Calculated properties

Calculations on the HfTi₂Si₆ (130) surface (space group Cmcm, No. 63) with r²SCAN yield an E_surf of 1.66 J/m^2.
With r²SCAN, we obtain for the Sc₁₅VRu₈OsPt₇ (111̄) surface (space group Cm, No. 8) an E_surf of 2.04 J/m^2.
With r2SCAN+rVV10, we obtain for the (12-30) surface of Al14As3P11 (space group P3) an E_surf of 1.00 J/m^2.
With r²SCAN, we obtain for the Mg₃Mo₂O₉ (001) surface (space group Pnma, No. 62) an E_surf of 0.52 J/m^2.
Calculations on the SiB₁₂C₂ (010) surface (space group Cm, No. 8) with r²SCAN yield an E_surf of 3.17 J/m^2.
Calculations on the LaNd₃Ag₄Cl₁₆ (001) surface (space group P4̄, No. 81) with r2SCAN+rVV10 yield an E_surf of 0.43 J/m^2.
With r²SCAN, we obtain for the (0001) surface of KLaTe2 (space group R-3m) (remark: may be polar) an E_surf of 0.83 J/m^2.
With r²SCAN, we obtain for the Ba₅Sn₄O₁₃ (001) surface (space group I4/mmm, No. 139) an E_surf of 0.53 J/m^2.
Calculations on the GaS (201̄) surface (space group C2/m, No. 12) with r²SCAN yield an E_surf of 0.03 J/m^2.
Calculations on the Pb₂TiO₄ (221) surface (space group P4₂/mbc, No. 135) with r²SCAN (remark: perhaps lowered by a distortion) yield an E_surf of 0.50 J/m^2.
With r²SCAN, we obtain for the (11-20) surface of hexagonal YGaO3 (space group P63cm) an E_surf of 0.89 J/m^2.
Calculations on the ZrZnAlGe (001) surface (space group I4̄m2, No. 119) with r²SCAN yield an E_surf of 1.32 J/m^2.
Calculations on the Pd₄SnSb₃ (013) surface (space group Imm2, No. 44) with r²SCAN yield an E_surf of 0.88 J/m^2.
Calculations on the Ag₄In₄(TeO₄)(SO₄)₇ (111) surface (space group Cm, No. 8) with r²SCAN yield an E_surf of 0.41 J/m^2.
Calculations on the (10-12) surface of Pt3CuSn4 (space group P-3m1) with r²SCAN yield an E_surf of 1.13 J/m^2.
With r²SCAN, we obtain for the Li₂Ta₅Os₃Ir₃Al₂Sn₃ (111̄) surface (space group C2, No. 5) (remark: may be polar) an E_surf of 2.31 J/m^2.
Calculations on the PbCdBr₄ (010) surface (space group P2₁2₁2₁, No. 19) with r2SCAN+rVV10 yield an E_surf of 0.28 J/m^2.
Calculations on the Cu₃Ga₃Te₄Se₂ (310) surface (space group C2, No. 5) with r2SCAN+rVV10 yield an E_surf of 0.55 J/m^2.
With r²SCAN, we obtain for the (210) surface of Zn3BeTe4 (space group P-43m) an E_surf of 0.44 J/m^2.
Calculations on the (001) surface of Nb3Te2 (space group I4/mmm) with r2SCAN+rVV10 yield an E_surf of 0.24 J/m^2.
Calculations on the MgZnSnIrSbO₈ (010) surface (space group P2₁2₁2₁, No. 19) with r²SCAN yield an E_surf of 1.24 J/m^2.
Calculations on the LaGaN (111) surface (space group P4/nmm, No. 129) with LDA yield an E_surf of 0.94 J/m^2.
Calculations on the VW₄ (105) surface (space group I4/mmm, No. 139) with r²SCAN yield an E_surf of 3.46 J/m^2.
Calculations on the LiCuAl (100) surface (space group Imma, No. 74) with r²SCAN yield an E_surf of 1.19 J/m^2.
With r²SCAN, we obtain for the Tl₂ZnO₂ (211) surface (space group Ibam, No. 72) (remark: perhaps lowered by a distortion) an E_surf of 0.18 J/m^2.
Calculations on the ZnIn₂SnN₄ (111) surface (space group I4̄2m, No. 121) with r2SCAN+rVV10 yield an E_surf of 2.05 J/m^2.
With r²SCAN, we obtain for the D022 NbNi₃ (110) surface (no spin) an E_surf of 2.76 J/m^2.
With r²SCAN, we obtain for the Ba₃La₄O₉ (022̄7) surface (space group R3, No. 146) an E_surf of 0.73 J/m^2.
Calculations on the Sc₇Zr₂N₆ (101̄3) surface (space group P3̄1m, No. 162) with r2SCAN+rVV10 yield an E_surf of 2.46 J/m^2.
With r2SCAN+rVV10, we obtain for the alpha-AgSbS₂ (102) surface (space group C2/c, No. 15) an E_surf of 0.43 J/m^2.
Calculations on the BaPdGe (100) surface (space group P2₁3, No. 198) with r²SCAN yield an E_surf of 0.91 J/m^2.
Calculations on the AgMg₂InS₄ (101) surface (space group I4̄2m, No. 121) with r2SCAN+rVV10 yield an E_surf of 0.74 J/m^2.